Computed values

ScFeGe [P-62m], +1% biaxial strain in the (10-10) plane
functional: PET-OMat-S (machine-learned potential)
total energy per atom referenced to zero strain: 1.721 meV per atom
average of the two in-plane principal stresses (tension taken as positive): 1.733 GPa

ZrPt$_{2}$NiSi$_{4}$ [Pm], -2.4% uniaxial strain along [001]
functional: PET-OMat-S (machine-learned potential)
total energy per atom referenced to zero strain: 1.915 meV per atom
uniaxial normal stress (compression negative): -1.649 GPa